Calculated properties

Sr2Ni2SiGe (space group Pmm2), neutral Ge vacancy, 24-atom cell | PBE | density of states within about 0.4 eV of the Fermi energy 0.731 states/eV per atom
NbMoS₂Se₂ (space group P-6m2, no. 187) | LAK | density of states within about 0.4 eV of the Fermi energy 0.473 states/eV per atom
IrCo2CuAl4 (space group R-3m), Fe substituting for Cu, 1 in 4 | PBEsol | density of states within about 0.4 eV of the Fermi energy 0.445 states/eV per atom
Ti₃HfCN₃ (space group R3m, no. 160), vanadium-on-titanium substitution (site 1 of 3), biaxial ε∥ = +4.5% on (0001), doping level 1/12 | r2SCAN | density of states within about 0.4 eV of the Fermi energy 0.346 states/eV per atom | degree of spin polarisation around EF -2.74 % | net μ_spin per cell 1.306 Bohr magnetons | maximum local spin moment 1.599 Bohr magnetons